| Compound | Space group | Method | Result |
|---|---|---|---|
| Mg$_{2}$RhSc | I4/mmm | r2SCAN | imaginary dielectric function ε$_{2}$ (interband only) at 3 eV 11; imaginary dielectric function ε$_{2}$ (interband only) at 5 eV 7.5 |
| Zn2In3Ga4 | C2/m | r2SCAN | imaginary dielectric function ε$_{2}$ (interband only) at 0.5 eV 192; imaginary dielectric function ε$_{2}$ (interband only) at 0.75 eV 126; imaginary dielectric function ε$_{2}$ (interband only) at 1 eV 95; imaginary dielectric function ε$_{2}$ (interband only) at 1.25 eV 64; imaginary dielectric function ε$_{2}$ (interband only) at 1.5 eV 42; imaginary dielectric function ε$_{2}$ (interband only) at 2 eV 20 |
| La$_{4}$PTe$_{3}$ | R-3m | r²SCAN+rVV10 | imaginary dielectric function ε$_{2}$ (interband only) at 3 eV 3.7; imaginary dielectric function ε$_{2}$ (interband only) at 5 eV 9.3 |
| Au$_{5}$MgZn$_{2}$ | Fmm2 | r2SCAN | imaginary dielectric function ε$_{2}$ (interband only) at 3 eV 7.6; imaginary dielectric function ε$_{2}$ (interband only) at 5 eV 4.3 |
| As$_{4}$Nb$_{5}$ | I4/m | r2SCAN | imaginary dielectric function ε$_{2}$ (interband only) at 0.5 eV 64; imaginary dielectric function ε$_{2}$ (interband only) at 0.75 eV 41; imaginary dielectric function ε$_{2}$ (interband only) at 1 eV 33; imaginary dielectric function ε$_{2}$ (interband only) at 1.25 eV 31; imaginary dielectric function ε$_{2}$ (interband only) at 1.5 eV 25; imaginary dielectric function ε$_{2}$ (interband only) at 2 eV 19 |
| LaPt4Zn6 | P-6m2 | r2SCAN | imaginary dielectric function ε$_{2}$ (interband only) at 0.5 eV 133; imaginary dielectric function ε$_{2}$ (interband only) at 0.75 eV 101; imaginary dielectric function ε$_{2}$ (interband only) at 1 eV 62; imaginary dielectric function ε$_{2}$ (interband only) at 1.25 eV 34; imaginary dielectric function ε$_{2}$ (interband only) at 1.5 eV 26; imaginary dielectric function ε$_{2}$ (interband only) at 2 eV 18 |
| Ba3CaTe2O9 | P-3m1 | r2SCAN | imaginary dielectric function ε$_{2}$ (interband only) at 0.5 eV 9.2; imaginary dielectric function ε$_{2}$ (interband only) at 0.75 eV 6.9; imaginary dielectric function ε$_{2}$ (interband only) at 1 eV 6.9; imaginary dielectric function ε$_{2}$ (interband only) at 1.25 eV 6.6; imaginary dielectric function ε$_{2}$ (interband only) at 1.5 eV 4.5; imaginary dielectric function ε$_{2}$ (interband only) at 2 eV 1.3 |
| CaCr$_{4}$O$_{8}$ | R-3m | r²SCAN+U | imaginary dielectric function ε$_{2}$ (interband only) at 3 eV 0.05; imaginary dielectric function ε$_{2}$ (interband only) at 5 eV 5.3 |
| Ba3Sr | P4/mmm | r2SCAN | imaginary dielectric function ε$_{2}$ (interband only) at 3 eV 2.8; imaginary dielectric function ε$_{2}$ (interband only) at 5 eV 1.5 |
| AsSeY | P4/nmm | r2SCAN | imaginary dielectric function ε$_{2}$ (interband only) at 0.5 eV 5.4; imaginary dielectric function ε$_{2}$ (interband only) at 0.75 eV 10; imaginary dielectric function ε$_{2}$ (interband only) at 1 eV 14; imaginary dielectric function ε$_{2}$ (interband only) at 1.25 eV 13; imaginary dielectric function ε$_{2}$ (interband only) at 1.5 eV 6.3; imaginary dielectric function ε$_{2}$ (interband only) at 2 eV 4.1 |
| In$_{3}$Mg$_{8}$Sn$_{2}$ | Cmmm | r2SCAN | imaginary dielectric function ε$_{2}$ (interband only) at 0.5 eV 41; imaginary dielectric function ε$_{2}$ (interband only) at 0.75 eV 22; imaginary dielectric function ε$_{2}$ (interband only) at 1 eV 31; imaginary dielectric function ε$_{2}$ (interband only) at 1.25 eV 31; imaginary dielectric function ε$_{2}$ (interband only) at 1.5 eV 33; imaginary dielectric function ε$_{2}$ (interband only) at 2 eV 38 |
| BaMgRhZn$_{2}$ | P4/mmm | r2SCAN | imaginary dielectric function ε$_{2}$ (interband only) at 0.5 eV 11; imaginary dielectric function ε$_{2}$ (interband only) at 0.75 eV 8.4; imaginary dielectric function ε$_{2}$ (interband only) at 1 eV 5.7; imaginary dielectric function ε$_{2}$ (interband only) at 1.25 eV 4.2; imaginary dielectric function ε$_{2}$ (interband only) at 1.5 eV 5.1; imaginary dielectric function ε$_{2}$ (interband only) at 2 eV 11 |
| Cu$_{4}$PdZn$_{15}$ | P4/mmm | r2SCAN | imaginary dielectric function ε$_{2}$ (interband only) at 0.5 eV 69; imaginary dielectric function ε$_{2}$ (interband only) at 0.75 eV 22; imaginary dielectric function ε$_{2}$ (interband only) at 1 eV 12; imaginary dielectric function ε$_{2}$ (interband only) at 1.25 eV 21; imaginary dielectric function ε$_{2}$ (interband only) at 1.5 eV 25; imaginary dielectric function ε$_{2}$ (interband only) at 2 eV 19 |
| Ca2TiRh4As3 | P-4m2 | r2SCAN | imaginary dielectric function ε$_{2}$ (interband only) at 3 eV 13; imaginary dielectric function ε$_{2}$ (interband only) at 5 eV 6.9 |
| HfIr | Cmcm | r2SCAN | imaginary dielectric function ε$_{2}$ (interband only) at 0.5 eV 37; imaginary dielectric function ε$_{2}$ (interband only) at 0.75 eV 36; imaginary dielectric function ε$_{2}$ (interband only) at 1 eV 24; imaginary dielectric function ε$_{2}$ (interband only) at 1.25 eV 25; imaginary dielectric function ε$_{2}$ (interband only) at 1.5 eV 24; imaginary dielectric function ε$_{2}$ (interband only) at 2 eV 23 |
| Ni$_{3}$Sb$_{2}$Se$_{2}$ | C2/m | r2SCAN | imaginary dielectric function ε$_{2}$ (interband only) at 3 eV 12; imaginary dielectric function ε$_{2}$ (interband only) at 5 eV 8.7 |
| HfNi$_{2}$Sc$_{3}$ | Pmc2$_{1}$ | r2SCAN | imaginary dielectric function ε$_{2}$ (interband only) at 3 eV 14; imaginary dielectric function ε$_{2}$ (interband only) at 5 eV 7.7 |
| CuHf$_{3}$Sb$_{2}$Zr$_{3}$ | P-62m | r2SCAN | imaginary dielectric function ε$_{2}$ (interband only) at 0.5 eV 32; imaginary dielectric function ε$_{2}$ (interband only) at 0.75 eV 29; imaginary dielectric function ε$_{2}$ (interband only) at 1 eV 25; imaginary dielectric function ε$_{2}$ (interband only) at 1.25 eV 28; imaginary dielectric function ε$_{2}$ (interband only) at 1.5 eV 25; imaginary dielectric function ε$_{2}$ (interband only) at 2 eV 18 |
| Ag$_{3}$SiY$_{2}$ | Fmmm | r2SCAN | imaginary dielectric function ε$_{2}$ (interband only) at 3 eV 6.6; imaginary dielectric function ε$_{2}$ (interband only) at 5 eV 7.4 |
| InRh$_{2}$Ta | Pmmm | r2SCAN | imaginary dielectric function ε$_{2}$ (interband only) at 3 eV 15; imaginary dielectric function ε$_{2}$ (interband only) at 5 eV 14 |
| AlBiS | C2/m | r²SCAN+rVV10 | imaginary dielectric function ε$_{2}$ (interband only) at 3 eV 3.9; imaginary dielectric function ε$_{2}$ (interband only) at 5 eV 6.7 |
| LaPd2SiP | I4mm | r2SCAN | imaginary dielectric function ε$_{2}$ (interband only) at 3 eV 10; imaginary dielectric function ε$_{2}$ (interband only) at 5 eV 8.4 |
| Cu$_{7}$Mg | Fm-3m | r2SCAN | imaginary dielectric function ε$_{2}$ (interband only) at 3 eV 6.3; imaginary dielectric function ε$_{2}$ (interband only) at 5 eV 6.5 |
| Ni2RhIr2 | P-3m1 | r2SCAN | imaginary dielectric function ε$_{2}$ (interband only) at 0.5 eV 153; imaginary dielectric function ε$_{2}$ (interband only) at 0.75 eV 124; imaginary dielectric function ε$_{2}$ (interband only) at 1 eV 82; imaginary dielectric function ε$_{2}$ (interband only) at 1.25 eV 57; imaginary dielectric function ε$_{2}$ (interband only) at 1.5 eV 43; imaginary dielectric function ε$_{2}$ (interband only) at 2 eV 29 |